DFT results

Mg₁₁Zn₂₄SnO₃₆ (Fmm2, orthorhombic) was studied in r2SCANh, where its calculated band gap with spin-orbit coupling equals 1.44 eV, its density equals 4.91 g/cm³ and its energy above competing phases equals 72 meV/atom.

Within r2SCAN+rVV10, In₃₁IrTe₁₆Se₃₂(111) (Cm, monoclinic) (remark: perhaps lowered by a distortion) is found to have a surface energy of 0.5 J/m2.

Mg₂₈HgCd₂ZnO₃₂ (I4/mmm, tetragonal) was studied in r2SCANh, where its formation energy equals -2.7 eV/atom.

CdTe was studied in DD-RSH-CAM with spin-orbit coupling, where its calculated excess of the least direct gap over the band gap by DD-RSH-CAM equals 0.00 eV.

Within DFT-r2SCAN, ordered Sr₂Ge₀.₁₂₅Si₀.₈₇₅O₄(010) (P1, triclinic) is found to have a surface energy of 0.9 J/m2.

Within DFT-HSE06, hexagonal GdInO₃ is found to have a calculated band gap of 3.5 eV.

Within DFT-r2SCAN, HfPtZn₂ (Cmcm, orthorhombic) is found to have a volume of 16 Å³/atom.

DyCd₃ (Cmcm, orthorhombic) was studied in DFT-r2SCAN, where its shear modulus equals 26 GPa and its Young's modulus equals 70 GPa.

Within r2SCAN+rVV10, Cs₂Th₃Te₆ (C2/m, monoclinic) is found to have a bulk modulus of 26 GPa.

Within r2SCAN+rVV10, KSbO₃ (Fd3̄m, cubic) is found to have a bulk modulus of 135 GPa.

Within r2SCAN+rVV10, β-SbBr₃(110) is found to have a surface energy of 0.2 J/m2.

HfTa₂C₂ (Immm, orthorhombic) was studied in DFT-r2SCAN, where its bulk modulus equals 229 GPa.

Within DFT-r2SCAN, ThTaC₂(103) (Pnma, orthorhombic) is found to have a surface energy of 2.1 J/m2.

A fluorine interstitial defect in ordered Ga₀.₅Al₀.₅Sb (P4̄m2, tetragonal) was studied in the study of a defect (r2SCAN+rVV10, against HSE06's band edges), where its defect's formation energy in mid-gap, under the growth that favours it equals 1.58 eV and its interstitial's formation energy in mid-gap, from its element equals -3.47 eV.

RbP3O8 (P-3) was studied in r2SCAN for the defects, against the other code's G0W0 band edges, where its p-type doping limit above G0W0's valence-band top equals 2.02 eV and its n-type doping limit below G0W0's conduction-band bottom equals 3.29 eV.

Ga₄SnSb₂Se (I4̄2m, tetragonal) was studied in DFT-r2SCAN, where its calculated band gap equals 0.2 eV.

Within DFT-r2SCAN, the (10-11) surface of CeIr3 (R-3m) is found to have a work function of 3.1 eV.

B4 MgS was studied in DFT-r2SCAN, where its density equals 2.06 g/cm³ and its cohesive energy equals 3.99 eV/atom. As measured, MgS (Fm-3m) has a cohesive energy of 185 kcal/mol (298 K). As measured, MgS (cubic, Fm-3m) has a density of 2.68 g/cm³ (theoretical density).

Within DFT-r2SCAN, K₂ZnSe₂ (Ibam, orthorhombic) is found to have a shear modulus of 11 GPa and a Young's modulus of 30 GPa.

Ti₃Zn₃N(111) (Fd3̄m, cubic) was studied in DFT-r2SCAN (remark: on the Zn side of (111), next to Ti and Zn), where its energy of H2's fragments side by side in r2SCAN equals -1.47 eV.

As₃Se₂(011̄2) (R3̄m, rhombohedral) was studied in r2SCAN+rVV10, where its surface energy equals 0.1 J/m2.

Within DFT-r2SCAN, a carbon interstitial defect in Fe₆GaB₂ (Immm, orthorhombic) is found to have a binding energy of one added C atom of -1.28 eV, a volume that one added C atom takes up of 5.9 Å³ and a change of the cell's net moment with one C atom added of -1.32 μB.

Within DFT-r2SCAN, Pt₂Sc₂O₇ (Fd3̄m, cubic) is found to have a density of 8.20 g/cm³, an energy above competing phases of -57 meV/atom and a cohesive energy of 5.72 eV/atom.

Within DFT-r2SCAN, ScHf₃Si₄ (Pm, monoclinic) is found to have an elongation of the equilibrium shape of 1.08, a flatness of the equilibrium shape of 1.08, a share of the equilibrium shape on its main form of face of 34 %, a mean surface energy of the equilibrium shape of 1.70 J/m², a formation energy of a 5 nm particle of -0.610 eV per atom and a sphericity of the equilibrium shape of 0.92.